Calculations on SSe2Sn4Te (Pmmm) with LDA yield a volume of 26 Å³ per atom.
Calculations on Ba3BiSbSr (Imm2) (1/1 superlattice) with PBE yield a volume of 44 Å³ per atom.
With PBE, we obtain for AlGa2InSb4 (Pmm2) (2/2 superlattice) a mean distance from In to its 4 nearest neighbours of 2.839 Å.
Calculations on Mo2W2S4Se3Te (Pm) (2 + 2 superlattice) with r2SCAN+D3(BJ) yield a volume of 20 Å³ per atom.